| Formula | Space group | Case | Theory | Remark | net magnetization [μ_B/atom] |
|---|---|---|---|---|---|
| VGeO4 | I-4 | -1% uniaxial strain along [001] | DFT-LDA | - | 0.17 |
| Sc3ZrTi2Co6 | Cmmm | - | r2SCAN meta-GGA | doubtful: two programs disagree under PBEsol | 0.29 |
| AgMnO2 | C2/m | +2% biaxial strain in the (100) plane, other dimensions held | DFT (PBEsol) | not the ground state | 0.99 |
| CuSiO3 | Pmma | +1.5% uniaxial strain along [010] | HSE06+D3(BJ) | not the ground state | 0.20 |
| FeCoNi2 | P4/mmm | +2% biaxial strain in the (001) plane, other dimensions held | HISS | doubtful: it relaxed to a cell whose proportions differ from the given one's by over 8% | 1.66 |
| NiGaO3 | P63/mmc | +1% biaxial strain in the (11-20) plane, other dimensions held | HSE06 hybrid DFT | - | 0.20 |
| MnCu5 | Cmmm | - | HSEsol | - | 0.75 |
| FeIr3 | P4/mmm | biaxially strained by +3.6% in the (110) plane, cell otherwise fixed | DFT (PBEsol) | - | 0.00 |
| ZrVI6 | P-31m | at 8 GPa | mBJ | not the ground state | 0.31 |
| Rb2MoOBr5 | I4mm | - | HSE06 hybrid DFT | - | 0.11 |
| MnGa | Cmcm | +3.6% [100]/[010] shear strain | HISS | - | 2.07 |
| FeCo2NiB2 | Fmm2 | - | AM05 | - | 0.68 |